{"formula": "gaseous PtI", "case": "name: platinum monoiodide", "xc": "binary-encounter-Bethe (BEB) theory on G0W0 levels//ωB97X-D3(BJ)", "remark": "not checked against measurements", "total ionization cross section at an incident electron energy of 10 eV [Å²]": 0.540, "total ionization cross section at an incident electron energy of 12 eV [Å²]": 1.97, "total ionization cross section at an incident electron energy of 15 eV [Å²]": 4.43, "total ionization cross section at an incident electron energy of 20 eV [Å²]": 7.49, "total ionization cross section at an incident electron energy of 30 eV [Å²]": 11.0, "total ionization cross section at an incident electron energy of 50 eV [Å²]": 13.2}
{"formula": "gaseous AsMe2(NHMe)", "case": "name: dimethyl(methylamino)arsine", "xc": "binary-encounter-Bethe (BEB) theory on Hartree-Fock orbitals with an ωB97M-V threshold", "remark": "not checked against measurements", "total ionization cross section at an incident electron energy of 10 eV [Å²]": 0.426}
{"formula": "gaseous GeH3(NEtMe)", "case": "name: (ethylmethylamino)germane", "xc": "binary-encounter-Bethe (BEB) theory on G0W0 levels//ωB97X-D3(BJ)", "remark": "not checked against measurements", "total ionization cross section at an incident electron energy of 10 eV [Å²]": 0.234, "total ionization cross section at an incident electron energy of 12 eV [Å²]": 0.597, "total ionization cross section at an incident electron energy of 15 eV [Å²]": 2.32, "total ionization cross section at an incident electron energy of 20 eV [Å²]": 6.07, "total ionization cross section at an incident electron energy of 30 eV [Å²]": 11.4, "total ionization cross section at an incident electron energy of 50 eV [Å²]": 15.5}
{"formula": "gaseous BCl(NEtMe)", "case": "name: chloro(ethylmethylamido)boron", "xc": "binary-encounter-Bethe (BEB) theory on G0W0 levels//ωB97X-D3(BJ)", "remark": "not checked against measurements", "total ionization cross section at an incident electron energy of 10 eV [Å²]": 0.250, "total ionization cross section at an incident electron energy of 12 eV [Å²]": 0.730, "total ionization cross section at an incident electron energy of 15 eV [Å²]": 2.27, "total ionization cross section at an incident electron energy of 20 eV [Å²]": 5.94, "total ionization cross section at an incident electron energy of 30 eV [Å²]": 11.3, "total ionization cross section at an incident electron energy of 50 eV [Å²]": 15.6}
{"formula": "gaseous S(OtBu)2", "case": "name: bis(tert-butoxo)sulfur", "xc": "binary-encounter-Bethe (BEB) theory on Hartree-Fock orbitals with an ωB97M-V threshold", "remark": "not checked against measurements", "total ionization cross section at an incident electron energy of 10 eV [Å²]": 0.429, "total ionization cross section at an incident electron energy of 12 eV [Å²]": 0.875, "total ionization cross section at an incident electron energy of 15 eV [Å²]": 2.52, "total ionization cross section at an incident electron energy of 20 eV [Å²]": 7.97, "total ionization cross section at an incident electron energy of 30 eV [Å²]": 16.7, "total ionization cross section at an incident electron energy of 50 eV [Å²]": 24.5}
{"formula": "gaseous Pt(CO)2(thf)", "case": "name: dicarbonyl(tetrahydrofuran)platinum", "xc": "binary-encounter-Bethe (BEB) theory on G0W0 levels//ωB97X-D3(BJ)", "remark": "not checked against measurements", "total ionization cross section at an incident electron energy of 10 eV [Å²]": 0.623, "total ionization cross section at an incident electron energy of 12 eV [Å²]": 1.87, "total ionization cross section at an incident electron energy of 15 eV [Å²]": 4.27, "total ionization cross section at an incident electron energy of 20 eV [Å²]": 9.45, "total ionization cross section at an incident electron energy of 30 eV [Å²]": 17.5, "total ionization cross section at an incident electron energy of 50 eV [Å²]": 24.3}
{"formula": "gaseous Mo(CO)4(PF3)", "case": "name: tetracarbonyl(trifluorophosphine)molybdenum", "xc": "binary-encounter-Bethe (BEB) theory on G0W0 levels//ωB97X-D3(BJ)", "remark": "not checked against measurements", "total ionization cross section at an incident electron energy of 10 eV [Å²]": 0.737, "total ionization cross section at an incident electron energy of 12 eV [Å²]": 1.66, "total ionization cross section at an incident electron energy of 15 eV [Å²]": 3.02, "total ionization cross section at an incident electron energy of 20 eV [Å²]": 6.91, "total ionization cross section at an incident electron energy of 30 eV [Å²]": 14.1, "total ionization cross section at an incident electron energy of 50 eV [Å²]": 20.8}
{"formula": "gaseous GeMe3(NMe2)", "case": "name: (dimethylamino)trimethylgermane", "xc": "binary-encounter-Bethe (BEB) theory on G0W0 levels//ωB97X-D3(BJ)", "remark": "not checked against measurements", "total ionization cross section at an incident electron energy of 10 eV [Å²]": 0.328, "total ionization cross section at an incident electron energy of 12 eV [Å²]": 1.07, "total ionization cross section at an incident electron energy of 15 eV [Å²]": 3.14, "total ionization cross section at an incident electron energy of 20 eV [Å²]": 8.34, "total ionization cross section at an incident electron energy of 30 eV [Å²]": 15.6, "total ionization cross section at an incident electron energy of 50 eV [Å²]": 21.2}
{"formula": "gaseous AlMe2(NiPr2)", "case": "name: (diisopropylamido)dimethylaluminium", "xc": "binary-encounter-Bethe (BEB) theory on G0W0 levels//ωB97X-D3(BJ)", "remark": "not checked against measurements", "total ionization cross section at an incident electron energy of 10 eV [Å²]": 0.333, "total ionization cross section at an incident electron energy of 12 eV [Å²]": 1.16, "total ionization cross section at an incident electron energy of 15 eV [Å²]": 4.26, "total ionization cross section at an incident electron energy of 20 eV [Å²]": 11.3, "total ionization cross section at an incident electron energy of 30 eV [Å²]": 21.2, "total ionization cross section at an incident electron energy of 50 eV [Å²]": 28.8}
{"formula": "gaseous SbH2I", "case": "name: dihydridoiodoantimony", "xc": "binary-encounter-Bethe (BEB) theory on G0W0 levels//ωB97X-D3(BJ)", "remark": "not checked against measurements", "total ionization cross section at an incident electron energy of 10 eV [Å²]": 0.225, "total ionization cross section at an incident electron energy of 12 eV [Å²]": 1.43, "total ionization cross section at an incident electron energy of 15 eV [Å²]": 3.79, "total ionization cross section at an incident electron energy of 20 eV [Å²]": 6.78, "total ionization cross section at an incident electron energy of 30 eV [Å²]": 10.1, "total ionization cross section at an incident electron energy of 50 eV [Å²]": 11.6}
{"formula": "gaseous triaz", "case": "name: the neutral radical of the 1,3-diisopropyltriazenido ligand", "xc": "binary-encounter-Bethe (BEB) theory on G0W0 levels//ωB97X-D3(BJ)", "remark": "not checked against measurements", "total ionization cross section at an incident electron energy of 10 eV [Å²]": 0.202, "total ionization cross section at an incident electron energy of 12 eV [Å²]": 0.734, "total ionization cross section at an incident electron energy of 15 eV [Å²]": 2.66, "total ionization cross section at an incident electron energy of 20 eV [Å²]": 7.67, "total ionization cross section at an incident electron energy of 30 eV [Å²]": 15.2, "total ionization cross section at an incident electron energy of 50 eV [Å²]": 21.7}
{"formula": "gaseous PtHMe3", "case": "name: hydridotrimethylplatinum", "xc": "binary-encounter-Bethe (BEB) theory on G0W0 levels//ωB97X-D3(BJ)", "remark": "not checked against measurements", "total ionization cross section at an incident electron energy of 10 eV [Å²]": 0.363, "total ionization cross section at an incident electron energy of 12 eV [Å²]": 1.30, "total ionization cross section at an incident electron energy of 15 eV [Å²]": 3.43, "total ionization cross section at an incident electron energy of 20 eV [Å²]": 7.66, "total ionization cross section at an incident electron energy of 30 eV [Å²]": 13.2, "total ionization cross section at an incident electron energy of 50 eV [Å²]": 17.3}
{"formula": "gaseous WHCl4", "case": "name: tetrachlorohydridotungsten", "xc": "binary-encounter-Bethe (BEB) theory on G0W0 levels//ωB97X-D3(BJ)", "remark": "not checked against measurements", "total ionization cross section at an incident electron energy of 10 eV [Å²]": 0.132, "total ionization cross section at an incident electron energy of 12 eV [Å²]": 0.478, "total ionization cross section at an incident electron energy of 15 eV [Å²]": 2.73, "total ionization cross section at an incident electron energy of 20 eV [Å²]": 7.63, "total ionization cross section at an incident electron energy of 30 eV [Å²]": 13.8, "total ionization cross section at an incident electron energy of 50 eV [Å²]": 18.4}
{"formula": "gaseous GaCl2(NH3)", "case": "name: amminedichlorogallium", "xc": "binary-encounter-Bethe (BEB) theory on G0W0 levels//ωB97X-D3(BJ)", "remark": "not checked against measurements", "total ionization cross section at an incident electron energy of 10 eV [Å²]": 0.247, "total ionization cross section at an incident electron energy of 12 eV [Å²]": 0.866, "total ionization cross section at an incident electron energy of 15 eV [Å²]": 2.92, "total ionization cross section at an incident electron energy of 20 eV [Å²]": 5.98, "total ionization cross section at an incident electron energy of 30 eV [Å²]": 9.97, "total ionization cross section at an incident electron energy of 50 eV [Å²]": 13.0}
{"formula": "gaseous ZnH(NH2)", "case": "name: amidohydridozinc", "xc": "binary-encounter-Bethe (BEB) theory on G0W0 levels//ωB97X-D3(BJ)", "remark": "not checked against measurements", "total ionization cross section at an incident electron energy of 10 eV [Å²]": 0.0869, "total ionization cross section at an incident electron energy of 12 eV [Å²]": 0.395, "total ionization cross section at an incident electron energy of 15 eV [Å²]": 1.14, "total ionization cross section at an incident electron energy of 20 eV [Å²]": 2.40, "total ionization cross section at an incident electron energy of 30 eV [Å²]": 4.19, "total ionization cross section at an incident electron energy of 50 eV [Å²]": 5.77}
{"formula": "gaseous SiFClI", "case": "name: chlorofluoroiodosilyl radical", "xc": "binary-encounter-Bethe (BEB) theory on G0W0 levels//ωB97X-D3(BJ)", "remark": "not checked against measurements", "total ionization cross section at an incident electron energy of 10 eV [Å²]": 0.0767, "total ionization cross section at an incident electron energy of 12 eV [Å²]": 0.748, "total ionization cross section at an incident electron energy of 15 eV [Å²]": 2.48, "total ionization cross section at an incident electron energy of 20 eV [Å²]": 5.39, "total ionization cross section at an incident electron energy of 30 eV [Å²]": 9.23, "total ionization cross section at an incident electron energy of 50 eV [Å²]": 12.0}